DFT results

Formula; Symmetry; Case; Method; Result
Mg2Cd3HgTe6; Cm; +3% biaxial strain in the (100) plane; MACE-MPA-0 (machine-learned potential); "elastic strain energy 6.610 meV atom⁻¹; mean in-plane stress (negative in compression) 0.980 GPa"
GeSb2S4; -; sheet, +1.2% uniaxial strain in its plane, at right angles to a shortest lattice vector; rev-vdW-DF2; "elastic strain energy 0.664 meV atom⁻¹; uniaxial membrane stress (negative in compression) 0.958 N/m"
buetschliite (CaK₂C₂O₆); -; (0001) plane strained biaxially by -1%; DFT-PBE; "elastic strain energy 1.270 meV atom⁻¹; mean in-plane stress (negative in compression) -1.223 GPa"
Ni₂PdPtGe₄; #6; (001) plane strained biaxially by -2%; PET-OMat-S (machine-learned potential); "elastic strain energy 6.708 meV atom⁻¹; mean in-plane stress (negative in compression) -3.565 GPa"
SnAl₂Zr; #25; +1% [100] uniaxial strain; PET-OMat-S (machine-learned potential); "elastic strain energy 1.027 meV atom⁻¹; σ_uniaxial (tensile > 0) 1.562 GPa"
B2 cesium hydride; -; sheared by +0.75% between the [110] and [001] axes; MACE-MPA-0 (machine-learned potential); "elastic strain energy 0.027 meV atom⁻¹; σ_shear 0.041 GPa"
CuMgPCl; #25; +0.75% [100] uniaxial strain; SevenNet-0 (machine-learned potential); "elastic strain energy 0.082 meV atom⁻¹; σ_uniaxial (tensile > 0) 0.161 GPa"
ZrHf₃O₈; #38; ε_biax = +1.5% in the (010) plane, all other strains zero; PET-OMAD-S (machine-learned potential); "elastic strain energy 5.845 meV atom⁻¹; mean in-plane stress (negative in compression) 5.520 GPa"
MnCoLi₆N₄; #23; ε_biax = +1.5% in the (001) plane, all other strains zero; PET-OMat-S (machine-learned potential); "elastic strain energy 3.171 meV atom⁻¹; mean in-plane stress (negative in compression) 3.643 GPa"
CaPbZrTiO6; Pm; +2% biaxial strain in the (010) plane; DFT-PBEsol; "elastic strain energy 4.951 meV atom⁻¹; mean in-plane stress (negative in compression) 2.882 GPa"
Ge₆Sn₂Se₇Te; #6; (001) plane strained biaxially by +3%; DFT-PBEsol; "elastic strain energy 6.389 meV atom⁻¹; mean in-plane stress (negative in compression) 1.660 GPa"
wurtzite GaN; P63mc; +1.5% biaxial strain in the (11-20) plane; PET-MAD-S 1.6 (machine-learned potential); "elastic strain energy 6.201 meV atom⁻¹; mean in-plane stress (negative in compression) 5.727 GPa"